Computed values

Task: estimate the PBEsol result for CaLa2Au (R-3m, No. 166).
Answer: incompressibility 22 GPa

Q: What does PBEsol give for Cd7SeTe6 (R3m, No. 160)?
A: The lowest zone-center optical phonon frequency (negative if imaginary) is 16.55 1/cm, the average κ_L at 300 K is 4.191 W/mK, the in-plane (⊥ c) lattice thermal conductivity at 300 K is 4.155 W/mK, the c-axis lattice thermal conductivity at 300 K is 4.264 W/mK and the mean phonon thermal conductivity κ_ph at 300 K, excluding phonon-isotope scattering is 4.248 W/mK.

Q: What does PBEsol give for BaTiN2 (P4/nmm, No. 129)?
A: The density is 5.665 g/cm^3, the mean nearest-neighbour (NN) spacing is 2.127 Å, the lattice parameter along the a axis is 3.962 Å, the c lattice constant is 7.964 Å and the mean radius of the first coordination shell around the barium site is 2.808 Å.

Q: What does PBEsol give for TiGeO4 (I-4m2) (-2% biaxial strain in the (001) plane)?
A: The E(ε) − E(0) is 8.535 meV/atom and the mean in-plane stress (negative in compression) is -6.156 GPa.

Q: What does PBEsol give for V2O5 (P-1) (at 12 GPa)?
A: The highest phonon frequency at q = 0 for the cell used in the calculation is 957.8 1/cm.

Task: estimate the BLYP result for P2Se5 (Fdd2) (remark: doubtful: it includes the strain energy of another functional's geometry).
Answer: formation energy per atom 0.05 eV/atom

Q: What does r²SCAN give for ordered Hg0.5Zn0.5Se0.75Te0.25 (Cm, No. 8) (remark: without LO-TO splitting)?
A: The top zone-centre optical mode is 210 1/cm.

Task: estimate the r²SCAN result for Pt3Ni2 (C2/m, No. 12) (keeping the Rh3Ni2 lattice).
Answer: mean nearest-neighbour (NN) spacing 2.547 Å and average distance from the Pt site to its 12 nearest neighbors 2.610 Å

Q: What does r²SCAN give for Sr2AlAsO6 (Fm-3m, No. 225)?
A: The atomic volume is 10.7 Å^3/atom.

Q: What does r²SCAN give for V2Nb2CN3 (Pmm2, No. 25)?
A: The electron-phonon resistivity at 300 K is 45.5 μΩ·cm.

Task: estimate the r²SCAN+rVV10 result for Hf3Ru2Cu (P4/mmm, No. 123).
Answer: mean density of states in a window of roughly ±0.2 eV centred on E_F 0.485 states/eV per atom

Q: What does evGW@r²SCAN give for ordered LiTlS0.5Te1.5 (C2, No. 5) (+0.5% (001) biaxial strain)?
A: The computed direct gap E_g,dir is 1.653 eV.

Q: What does r²SCAN give for Ru3As7P5 (P1, No. 1) ([010] axis strained uniaxially by +3%)?
A: The lowest zone-center optical phonon frequency (negative if imaginary) is 123.9 1/cm.

Q: What does PBEsol give for MgAl2SeSTe2 (P1, No. 1)?
A: The Debye temperature Θ_D from the average sound velocity is 233.9 K.

Task: estimate the HSE06 result for In3SbTe2 (Immm, No. 71) (P = 0.5 GPa) (remark: without LO-TO splitting).
Answer: top zone-centre optical mode 131 1/cm

Q: What does GW (G0W0 from r²SCAN) give for Ba3Hf2O7 (I4/mmm) (+1.5% biaxial strain in the (100) plane)?
A: The computed direct gap E_g,dir is 5.135 eV.